SiO2/Si(110) (model 2), O atom (bonded to 3 Si at 1.77 to 1.91 Å; 1.8 Å from the defect's centre; 3.1 Å into the amorphous SiO2 from the interface) at a Si dangling bond (backed by three O) (charge +1; 3.2 Å into the amorphous SiO2 from the interface) in a stack
functional: HSE06 ΔSCF
remark: atoms' shifts narrowly missed their lab check; one small model of the interface
O 1s BE shift (reference: mean peak position inside the amorphous SiO2, defect absent): 2.32 eV

bare (110)-oriented tungsten surface, O atom (bonded to H and C, and to W of the surface) of intact adsorbed HCOOH, at a coverage of 0.88/nm²
functional: r2SCAN ΔSCF on r2SCAN+rVV10 geometries
remark: not checked against measurements
ΔBE(O 1s) vs. O bonded to H and C in HCOOH(g), bare-surface work function added: -2.47 eV
initial-state part of the O 1s shift (relative to O bonded to H and C in gaseous HCOOH, after adding the adsorbate-free surface's work function): 1.04 eV
final-state (screening) part of the O 1s shift (relative to O bonded to H and C in gaseous HCOOH, after adding the adsorbate-free surface's work function): -3.51 eV

m-hafnium oxide, native oxygen interstitial, charge +2, atom: O with 2 O at 1.47 to 1.51 Å and 2 Hf at 2.27 to 2.60 Å, part of the defect
functional: r2SCAN ΔSCF
remark: such values missed their lab check; less sure, as charge may have moved towards the hole
O 1s core-level binding energy shift relative to the average over O sites in the perfect crystal: 5.47 eV
core-hole screening component of the O 1s XPS chemical shift with respect to the mean over oxygen sites in the defect-free crystal: -0.68 eV

beta-gallium oxide [C2/m], hydrogen-oxygen pair (H_i–O_i), charge +1, on the O site with 3 Ga at 1.84 to 1.94 Å, atom: O with 1 O at 1.43 Å and 2 Ga at 1.87 to 1.95 Å, bonded to the defect's own O
functional: HSE06 ΔSCF on r2SCAN geometries
remark: such values missed their lab check
oxygen 1s core-electron binding energy minus its value at the same site in the defect-free lattice: 2.54 eV
O 1s core-level binding energy shift relative to the average over O sites in the perfect crystal: 2.31 eV

amorphous SiO2 on β-Ga2O3(-201), O atom (bonded to 1 Si at 1.66 Å and 3 Ga at 2.05 to 2.21 Å; 1.3 Å into the β-Ga2O3 from the interface) in a stack
functional: r2SCAN ΔSCF on HSE06 geometries
remark: atoms' shifts narrowly missed their lab check; one small model of the interface
ΔEB(O 1s) relative to the average inside β-Ga2O3: 1.15 eV

H/4H-SiC(0001) (1 ML, atop Si), O atom (in HO2; bonded to O, and to Si of the surface; accepting an H bond from O) of reacted O3 (split into OH (with H from the slab, on Si) and HO2 (with H from the slab, on Si)), at a coverage of 1.02/nm²
functional: HSE06 ΔSCF on r2SCAN+rVV10 geometries
remark: not checked against measurements; other products may be lower; less sure, as electrons probably drifted into a level that the hole pulls down
core-level O 1s binding-energy shift (relative to O bonded to 2 O in gaseous O3): -9.27 eV

amorphous InGaZnO4, O atom (neighbours Zn at 2.09 Å (which has 5 O), In at 2.14 Å (5 O), In at 2.15 Å (4 O), In at 2.15 Å (5 O); 2.48 Å from the defect) at an O vacancy holding two H (charge 0; as two H on metals; the missing O was bonded to 3 In and 1 Zn; nearest metals Zn at 1.9 Å, In at 2.2 Å, In at 2.2 Å, In at 2.3 Å and Zn at 3.0 Å)
functional: HSE06 ΔSCF on r2SCAN geometries
remark: not checked against measurements; a learned potential made the glass
O 1s BE shift vs. mean O BE of the defect-free film: 0.20 eV

amorphous In-Ga oxide (In:Ga = 2:1), O atom (neighbours Ga at 1.84 Å (which has 4 O), In at 2.13 Å (5 O), In at 2.23 Å (5 O); 2.42 Å from the defect) at interstitial H (charge -1; as H on metal; nearest metals In at 1.9 Å, In at 2.0 Å, In at 2.4 Å, Ga at 2.7 Å and Ga at 3.2 Å)
functional: LAK ΔSCF on r2SCAN geometries
remark: not checked against measurements; a learned potential made the glass; usually not the lowest form at this charge; without the cell's charged background, about 0.2 eV higher per unit of positive charge
O 1s BE shift vs. mean O BE of the defect-free film: -0.90 eV

bixbyite indium oxide [Ia-3], silicon-vacancy pair (Si_In–V_O), charge +3, on the In site with 6 O at 2.13 to 2.23 Å, atom: O with 1 Si at 1.66 Å and 3 In at 2.38 to 2.43 Å, 1.7 Å from the defect
functional: PBEsol ΔSCF on r2SCAN geometries
remark: such values missed their lab check
O 1s core-level shift (CLS) referenced to the ideal bulk crystal: 1.58 eV

amorphous In-Ga oxide (In:Ga = 1:2), O atom (of a hydroxyl; neighbours Ga at 1.89 Å (which has 5 O), In at 2.22 Å (6 O); H at 0.995 Å; 0.99 Å from the defect) at interstitial H (charge +1; as a hydroxyl; nearest metals Ga at 2.4 Å, Ga at 2.5 Å, In at 2.6 Å, In at 2.9 Å and In at 3.1 Å)
functional: r2SCAN ΔSCF
remark: a learned potential made the glass; without the cell's charged background, about 0.2 eV higher per unit of positive charge
O 1s BE shift vs. mean O BE of the defect-free film: 0.61 eV

α-quartz SiO2 [P3221], vacancy of Si, charge 0, atom: O with 2 Si at 1.59 Å, 2.5 Å from the defect
functional: r2SCAN ΔSCF
remark: such values missed their lab check
O 1s core-level shift (CLS) referenced to the ideal bulk crystal: -0.25 eV
initial-state contribution to the O 1s core-level shift relative to the perfect crystal: -0.31 eV
core-hole screening component of the oxygen 1s XPS chemical shift vs. the defect-free crystal: 0.06 eV

amorphous In-Ga-Zn oxide (In:Ga:Zn = 1:1:4), O atom (of a hydroxyl; neighbours Zn at 2.01 Å (which has 4 O), Zn at 2.09 Å (5 O), In at 2.21 Å (6 O); H at 0.974 Å; 0.97 Å from the defect) at interstitial H (charge +1; as a hydroxyl; nearest metals Zn at 2.3 Å, Zn at 2.5 Å, Zn at 2.5 Å, In at 2.6 Å and Ga at 2.7 Å)
functional: HSE06 ΔSCF on r2SCAN geometries
remark: a learned potential made the glass; without the cell's charged background, about 0.2 eV higher per unit of positive charge
O 1s BE shift vs. mean O BE of the defect-free film: 1.91 eV

amorphous multicomponent oxide with In, Ga and Zn cations in a mole ratio of 2:3:1, O atom (of those within 4 Å) whose 1s level changes most at an O vacancy holding one H (charge +1)
functional: HSE06 ΔSCF on r2SCAN geometries
remark: not checked against measurements; a learned potential made the glass; without the cell's charged background, about 0.2 eV higher per unit of positive charge; some sites include a lasting rearrangement of the glass
O 1s ⟨ΔEb⟩ over 6 sites (zero at the mean O binding energy of the film without defects): 0.18 eV
lowest O 1s core-level shift among 6 sites, relative to the mean O 1s binding energy of the defect-free film: -0.31 eV
Eb(O 1s, highest of 6 sites) − Eb(O 1s, defect-free film mean): 0.72 eV

amorphous multicomponent oxide with In, Ga and Zn cations in a mole ratio of 1:2:1, O atom (of a hydroxyl; neighbours Ga at 2.07 Å (which has 5 O), In at 2.23 Å (6 O), In at 2.25 Å (5 O); H at 0.978 Å; 0.98 Å from the defect) at interstitial H (charge +1; as a hydroxyl; nearest metals Ga at 2.5 Å, In at 2.7 Å, Zn at 2.7 Å, In at 2.9 Å and Ga at 2.9 Å)
functional: LAK ΔSCF on r2SCAN geometries
remark: a learned potential made the glass; without the cell's charged background, about 0.2 eV higher per unit of positive charge
O 1s BE shift vs. mean O BE of the defect-free film: 1.41 eV

amorphous HfO2/amorphous SiO2 heterostructure, O atom (bonded to 3 Hf at 1.99 to 2.07 Å; 3.7 Å from the defect's centre; 3.3 Å into the amorphous HfO2 from the interface) at an O vacancy (charge 0; 5.5 Å into the amorphous HfO2 from the interface) in a stack
functional: PBEsol ΔSCF on HSE06 geometries
remark: atoms' shifts narrowly missed their lab check; one small model of the interface
O 1s BE shift (reference: mean peak position inside the amorphous HfO2, defect absent): -0.33 eV
O 1s binding energy shift due to initial-state effects, relative to the line averaged over the interior of the amorphous HfO2 before the defect is introduced: -0.35 eV
O 1s final-state shift, referenced to the mean peak position in the interior of the pristine amorphous HfO2: 0.02 eV

OH-terminated amorphous Al2O3 (7.2 OH nm⁻²), O atom (in CH2O; bonded to C, and to Al of the surface) of reacted HCHO (turned into CH3O2 (with OH from the slab, on Al)), at a coverage of 0.90/nm²
functional: r2SCAN ΔSCF on r2SCAN+rVV10 geometries
remark: not checked against measurements; one small patch, and a learned potential made the glass; the surface is metastable, as it has a lower form; other products may be lower
O 1s core-level shift with respect to C-bound O in gaseous HCHO: -3.10 eV
initial-state part of BE(O 1s) − BE(1s of C-bonded O in HCHO gas): -1.50 eV
screening contribution to the O 1s binding energy shift with respect to O bound to C in gaseous HCHO: -1.60 eV

Al2O3/As-terminated GaAs(001), O atom (bonded to 3 Al at 1.78 to 1.93 Å; 2.6 Å into the amorphous Al2O3 from the interface) in a stack
functional: HSE06 ΔSCF
remark: atoms' shifts narrowly missed their lab check; one small model of the interface
O 1s core-level shift with respect to the mean binding energy in the a-Al2O3 interior: 0.04 eV

SiO2/Si0.75Ge0.25(001) stack with the Si0.75Ge0.25 coherently strained to silicon, O atom (bonded to 2 Si at 1.65 to 1.66 Å with an angle of 148°; 3.7 Å from the defect's centre; 0.2 Å into the Si0.75Ge0.25 from the interface) at interstitial H (charge -1; 3.4 Å into the Si0.75Ge0.25 from the interface) in a stack
functional: PBEsol ΔSCF on HSE06 geometries
remark: atoms' shifts narrowly missed their lab check; one small model of the interface; the alloy is an ordered stand-in
O 1s binding energy shift with respect to the same atom without the defect: -0.29 eV
O 1s core-level shift in the initial-state approximation, with respect to the same atom in the absence of the defect: -0.30 eV
final-state contribution to the O 1s core-level shift relative to the same atom without the defect: 0.01 eV

amorphous In-Ga-Zn oxide (In:Ga:Zn = 2:1:1), O atom (neighbours Zn at 1.89 Å (which has 3 O), Zn at 2.00 Å (4 O), In at 2.11 Å (5 O), In at 2.26 Å (6 O); 2.7 Å from the defect) at an O vacancy holding one H (charge +1; as H on metal; the missing O was bonded to 2 In and 2 Zn; nearest metals Zn at 2.0 Å, In at 2.2 Å, In at 2.2 Å, Zn at 2.5 Å and Zn at 3.5 Å)
functional: HSE06 ΔSCF on r2SCAN geometries
remark: not checked against measurements; a learned potential made the glass; without the cell's charged background, about 0.2 eV higher per unit of positive charge
O 1s BE shift vs. mean O BE of the defect-free film: 0.77 eV

HfO2/In-terminated InP(001), O atom (bonded to 3 Hf at 2.13 to 2.20 Å and 1 In at 2.27 Å; 2.3 Å into the amorphous HfO2 from the interface) in a stack
functional: PBEsol ΔSCF on HSE06 geometries
remark: atoms' shifts narrowly missed their lab check; one small model of the interface
O 1s core-level shift with respect to the mean binding energy in the a-HfO2 interior: -0.28 eV
O 1s binding energy shift without final-state screening, measured from the average line inside the amorphous HfO2: -0.18 eV
final-state part of the O 1s CLS (vs. a-HfO2 interior mean): -0.10 eV

Al2O3/GaN(0001), O atom (bonded to 3 Al at 1.84 to 1.90 Å; 4.2 Å from the defect's centre; 5.3 Å into the amorphous Al2O3 from the interface at the N face (000-1) of GaN) at an O vacancy (charge +2; 4.8 Å into the amorphous Al2O3 from the interface at the Ga face (0001) of GaN) in a stack
functional: HSE06 ΔSCF
remark: atoms' shifts narrowly missed their lab check; one small model of the interface; the glass has partly ordered; includes a wider rearrangement of the stack
O 1s binding energy shift with respect to the same atom without the defect: 1.11 eV

SiO2/Si0.5Ge0.5(001) stack with the Si0.5Ge0.5 coherently strained to silicon, O atom (bonded to 2 Si at 1.57 to 1.75 Å with an angle of 136°; 2.3 Å from the defect's centre; 3.1 Å into the amorphous SiO2 from the interface) at interstitial H (charge -1; 4.5 Å into the amorphous SiO2 from the interface) in a stack
functional: r2SCAN ΔSCF on HSE06 geometries
remark: atoms' shifts narrowly missed their lab check; one small model of the interface; the alloy is an ordered stand-in
O 1s BE shift (reference: mean peak position inside the amorphous SiO2, defect absent): -2.67 eV

Ru(0001) with a quarter monolayer of atomic oxygen adsorbed at hcp hollows in a (2×2) arrangement, O atom (in O2; bonded to O, and to Ru of the surface) of reacted O3 (split into O (on Ru) and O2 (on Ru)), at a coverage of 0.99/nm²
functional: r2SCAN ΔSCF on r2SCAN+rVV10 geometries
remark: not checked against measurements; other products may be lower
O 1s binding energy shift relative to O bonded to O in gas-phase O3, after adding the work function of the adsorbate-free surface: -6.16 eV
initial-state O 1s CLS vs O bonded to O in O3(g), with the adsorbate-free surface work function Φ added: -1.19 eV
core-hole screening component of the O 1s XPS shift relative to O-bonded O in gaseous O3 after adding the work function of the surface without the adsorbate: -4.97 eV

HfO2/SiO2 on Si0.75Ge0.25(001) strained to Si, O atom (bonded to 2 Si at 1.60 to 1.68 Å with an angle of 147°; 2.6 Å from the defect's centre; at the Si0.75Ge0.25/SiO2 interface at the channel's upper face) at interstitial H (charge +1; 0.9 Å into the Si0.75Ge0.25 from the Si0.75Ge0.25/SiO2 interface at the channel's upper face) in a stack
functional: r2SCAN ΔSCF on HSE06 geometries
remark: atoms' shifts narrowly missed their lab check; one small model of the interface; the alloy is an ordered stand-in
O 1s core-electron binding energy (CEBE) minus its mean inside the amorphous SiO2 on the channel's top face without the defect: -0.07 eV